Simulation summary

crystal  space group  case  functional  remark  electronic DOS in a window of about ±0.2 eV centered on the Fermi energy [states/eV per atom]
tetragonal ordered Ca₃Ga₀.₅Al₀.₅(100) surface  I4/mmm  5.2 Å thick  vdW-DF3-opt1  doubtful  0.989